crystal, case, method, remark, In 1s XPS binding energy shift (initial-state approximation) referenced to the mean of all In sites in the defect-free film [eV], "In 1s BE shift (initial state only, same atom, defective minus pristine) [eV]"
amorphous oxide of In and Zn in the atomic ratio 1:1, "In atom (bonded to 6 O; 2.69 Å from the defect) at interstitial H (charge +1; as a hydroxyl; nearest metals In at 2.5 Å, In at 2.7 Å, In at 2.7 Å, Zn at 2.8 Å and Zn at 2.9 Å)", DFT (r2SCAN), "not checked against measurements; a learned potential made the glass; includes a lasting rearrangement of the glass; without the cell's charged background, about 0.2 eV higher per unit of positive charge; with the core hole its sign may differ", -0.48, 0.15
amorphous indium gallium zinc oxide with an atomic ratio of In:Ga:Zn = 2:2:1, "In atom (bonded to 5 O; 3.30 Å from the defect) at interstitial H (charge -1; as H on metal; nearest metals Ga at 1.8 Å, In at 1.9 Å, Ga at 2.8 Å, In at 3.1 Å and In at 3.3 Å)", DFT (r2SCAN), "not checked against measurements; a learned potential made the glass; usually not the lowest form at this charge; without the cell's charged background, about 0.2 eV higher per unit of positive charge; with the core hole its sign may differ", 0.33, -0.05
In₂O₃ with an amorphous structure, "In atom (bonded to 5 O; to 6 O without the defect; 2.26 Å from the defect) at an O vacancy (charge 0; the missing O was bonded to 3 In; nearest metals In at 1.5 Å, In at 2.0 Å, In at 2.3 Å, In at 3.4 Å and In at 3.6 Å)", DFT (r2SCAN), not checked against measurements; a learned potential made the glass; it may ionize in a larger cell; with the core hole its sign may differ, 0.10, 0.46
low-density a-InGaZnO₄ model with ρ = 5.24 g·cm⁻³, "In atom (bonded to 5 O; to 6 O without the defect; 2.36 Å from the defect) at an O vacancy (charge 0; the missing O was bonded to 2 In and 1 Ga; nearest metals In at 2.4 Å, In at 2.5 Å, Ga at 3.1 Å, Ga at 3.4 Å and In at 3.5 Å)", DFT (r2SCAN), not checked against measurements; a learned potential made the glass; with the core hole its sign may differ, 0.29, 0.52
amorphous indium gallium zinc oxide with an atomic ratio of In:Ga:Zn = 2:1:1, "In atom (bonded to 5 O; 3.83 Å from the defect) at interstitial H (charge -1; as H on metal; nearest metals In at 1.7 Å, Zn at 2.3 Å, Ga at 3.0 Å, In at 3.4 Å and In at 3.4 Å)", DFT (r2SCAN), "not checked against measurements; a learned potential made the glass; usually not the lowest form at this charge; without the cell's charged background, about 0.2 eV higher per unit of positive charge; with the core hole its sign may differ", -0.01, -0.22
amorphous indium gallium zinc oxide with an atomic ratio of In:Ga:Zn = 5:1:3, "In atom (bonded to 6 O; 3.90 Å from the defect) at interstitial H (charge -1; as H on metal; nearest metals Zn at 1.7 Å, In at 2.0 Å, In at 3.0 Å, Zn at 3.1 Å and In at 3.5 Å)", DFT (r2SCAN), "not checked against measurements; a learned potential made the glass; usually not the lowest form at this charge; without the cell's charged background, about 0.2 eV higher per unit of positive charge; with the core hole its sign may differ", 0.13, -0.07
amorphous In-Ga-Zn oxide (In:Ga:Zn = 3:1:2), "In atom (bonded to 5 O; 3.74 Å from the defect) at an O vacancy holding one H (charge -1; as H on metal; the missing O was bonded to 4 In; nearest metals In at 1.9 Å, In at 2.0 Å, In at 2.3 Å, In at 2.3 Å and Ga at 3.5 Å)", DFT (r2SCAN), "not checked against measurements; a learned potential made the glass; metals trap two of the electrons, and in HSE06 such forms are almost never as stable as charge +1; without the cell's charged background, about 0.2 eV higher per unit of positive charge; with the core hole its sign may differ", 0.14, -0.10
amorphous indium gallium zinc oxide with an atomic ratio of In:Ga:Zn = 2:1:2, "In atom (bonded to 6 O; 3.65 Å from the defect) at interstitial H (charge -1; as a hydroxyl; nearest metals In at 2.6 Å, In at 2.6 Å, Zn at 2.7 Å, Zn at 2.8 Å and Zn at 3.0 Å)", DFT (r2SCAN), "not checked against measurements; a learned potential made the glass; it may ionize in a larger cell; metals trap two of the electrons, and in HSE06 such forms are almost never as stable as charge +1; includes a lasting rearrangement of the glass; without the cell's charged background, about 0.2 eV higher per unit of positive charge; with the core hole its sign may differ", 0.00, 0.39
amorphous indium gallium zinc oxide with an atomic ratio of In:Ga:Zn = 4:2:3, "In atom (bonded to 6 O; 3.75 Å from the defect) at an O vacancy (charge +2; the missing O was bonded to 1 In, 2 Ga and 1 Zn; nearest metals In at 2.2 Å, Ga at 2.2 Å, Ga at 2.4 Å, Zn at 3.1 Å and Ga at 3.2 Å)", DFT (r2SCAN), "not checked against measurements; a learned potential made the glass; the structure isn't a minimum in HSE06; without the cell's charged background, about 0.2 eV higher per unit of positive charge; with the core hole its sign may differ", 0.05, 0.24
amorphous indium gallium zinc oxide with an atomic ratio of In:Ga:Zn = 5:1:6, "In atom (bonded to 6 O; 2.60 Å from the defect) at interstitial H (charge +1; as a hydroxyl; nearest metals Zn at 2.5 Å, Zn at 2.6 Å, In at 2.6 Å, In at 2.6 Å and In at 2.8 Å)", DFT (r2SCAN), "not checked against measurements; a learned potential made the glass; without the cell's charged background, about 0.2 eV higher per unit of positive charge; with the core hole its sign may differ", -0.07, 0.14
amorphous In-Ga-Zn oxide (In:Ga:Zn = 3:1:1), "In atom (bonded to 6 O; 3.80 Å from the defect) at interstitial H (charge -1; as a hydroxyl; nearest metals In at 2.7 Å, In at 2.8 Å, In at 2.9 Å, Ga at 2.9 Å and Zn at 3.1 Å)", DFT (r2SCAN), "not checked against measurements; a learned potential made the glass; it may ionize in a larger cell; metals trap two of the electrons, and in HSE06 such forms are almost never as stable as charge +1; includes a lasting rearrangement of the glass; without the cell's charged background, about 0.2 eV higher per unit of positive charge; with the core hole its sign may differ", -0.52, -0.01
amorphous indium gallium zinc oxide with an atomic ratio of In:Ga:Zn = 4:1:1, "In atom (bonded to 5 O; 3.87 Å from the defect) at an O vacancy (charge 0; the missing O was bonded to 3 In and 1 Zn; nearest metals In at 1.9 Å, In at 2.0 Å, In at 2.4 Å, Zn at 2.7 Å and Ga at 3.6 Å)", DFT (r2SCAN), not checked against measurements; a learned potential made the glass; it may ionize in a larger cell; with the core hole its sign may differ, 0.01, -0.09
amorphous In-Ga oxide (In:Ga = 1:1), "In atom (neighbours O at 2.08, 2.15, 2.19, 2.21, 2.24 and 2.39 Å; nearest metal In at 3.18 Å; 3.15 Å from the defect) at interstitial H (charge +1; as a hydroxyl; nearest metals Ga at 2.3 Å, Ga at 2.3 Å, Ga at 2.5 Å, Ga at 2.9 Å and In at 3.2 Å)", DFT (r2SCAN), "not checked against measurements; a learned potential made the glass; without the cell's charged background, about 0.2 eV higher per unit of positive charge; with the core hole its sign may differ", 0.03, 0.45
amorphous oxide of In and Ga in the atomic ratio 3:1, "In atom (with a share of the trapped electrons; neighbours O at 2.04, 2.11 and 2.16 Å; nearest metal In at 2.84 Å; 3.18 Å from the defect) at interstitial H (charge -1; as a hydroxyl; nearest metals In at 2.6 Å, In at 2.6 Å, In at 2.7 Å, Ga at 2.8 Å and Ga at 2.9 Å)", DFT (r2SCAN), "not checked against measurements; a learned potential made the glass; it may ionize in a larger cell; metals trap two of the electrons, and in HSE06 such forms are almost never as stable as charge +1; without the cell's charged background, about 0.2 eV higher per unit of positive charge; with the core hole its sign may differ", 0.16, -0.09
amorphous indium gallium zinc oxide with an atomic ratio of In:Ga:Zn = 10:1:1, "In atom (bonded to 5 O; to 6 O without the defect; 2.28 Å from the defect) at an O vacancy (charge +2; the missing O was bonded to 3 In; nearest metals In at 2.3 Å, In at 2.3 Å, In at 2.5 Å, In at 3.1 Å and In at 3.2 Å)", DFT (r2SCAN), "not checked against measurements; a learned potential made the glass; without the cell's charged background, about 0.2 eV higher per unit of positive charge; with the core hole its sign may differ", 0.54, 0.26
amorphous indium gallium zinc oxide with an atomic ratio of In:Ga:Zn = 1:2:1, "In atom (bonded to 6 O; 3.75 Å from the defect) at interstitial H (charge -1; as a hydroxyl; nearest metals Zn at 2.3 Å, Zn at 2.4 Å, Ga at 2.5 Å, In at 2.7 Å and In at 3.0 Å)", DFT (r2SCAN), "not checked against measurements; a learned potential made the glass; metals trap two of the electrons, and in HSE06 such forms are almost never as stable as charge +1; without the cell's charged background, about 0.2 eV higher per unit of positive charge; with the core hole its sign may differ", -0.06, 0.00